CH₂C(C)C(C)CH₂O* dissociation to CH₂C(C)C(C)CH₂* + O* on O/Ru(0001) with an initial coverage of 11.8 O atoms/nm², surface cell area 1.02 nm²
functional: harmonic transition-state theory on optB88-vdW//rev-vdW-DF2
remark: the same calculation in rev-vdW-DF2 missed its lab check on clean surfaces' barriers
log10 of the forward rate constant in s⁻¹ at 200 °C: 6.8
log10 of the forward rate constant in s⁻¹ at 300 °C: 7.9
log10 of the forward rate constant in s⁻¹ at 400 °C: 8.8
log10 of the site-normalized backward rate constant in s⁻¹ at unit coverages, 300 °C: -1.9

reaction Ti(CH3CH(CH3)O)* + H* → Ti* + CH3CH(CH3)OH* on Al-terminated γ-TiAl(110)
functional: harmonic transition-state theory on RPBE//rev-vdW-DF2
remark: the saddle is only one stage's, and another may be higher; DFT didn't follow the whole path
200 °C forward rate constant per site at unit coverages, log10(k/s⁻¹): -7.6
300 °C forward rate constant per site at unit coverages, log10(k/s⁻¹): -3.9
400 °C forward rate constant per site at unit coverages, log10(k/s⁻¹): -1.3
log10 of the site-normalized backward rate constant in s⁻¹ at unit coverages, 300 °C: 10.6

SiClF* → SiCl* + F* on Si/Ti-terminated Ti₅Si₃(0001)
functional: harmonic transition-state theory on r2SCAN+rVV10//rev-vdW-DF2
remark: the same calculation in rev-vdW-DF2 missed its lab check on barriers; run without spin, with rev-vdW-DF2's change with spin added; the program warned about an electronic state; the barrier may be too low, as DFT didn't follow the whole path
log10 of the forward rate constant in s⁻¹ at 200 °C: 8.3
log10 of the forward rate constant in s⁻¹ at 300 °C: 9.2
log10 of the forward rate constant in s⁻¹ at 400 °C: 9.8
log10 of the site-normalized backward rate constant in s⁻¹ at unit coverages, 300 °C: 2.9

SiCH₃* + H* → CH₄* + Si* on tetragonal WSi₂ (112), Si-terminated surface
functional: harmonic transition-state theory on rev-vdW-DF2
remark: this method missed its lab check on barriers
200 °C forward rate constant per site at unit coverages, log10(k/s⁻¹): -9.8
300 °C forward rate constant per site at unit coverages, log10(k/s⁻¹): -5.7
400 °C forward rate constant per site at unit coverages, log10(k/s⁻¹): -2.8
log10 of the site-normalized backward rate constant in s⁻¹ at unit coverages, 300 °C: -4.5